Computed values

| Compound | System | Functional | Remark | Total Bader charge of the atoms that came from the gas (with the products adsorbed) [e] |
|---|---|---|---|---|
| SiO₂(0001) (α-quartz, 9.7 geminal SiOH/nm²) | etch step (*O)2SiCl2 + Cl2(g) → (*O)SiCl3 + *OCl (Cl2 breaking the Si-O back bond), cell area 1.44 nm² | r2SCAN+rVV10 | charges from the smooth valence density | -0.46 |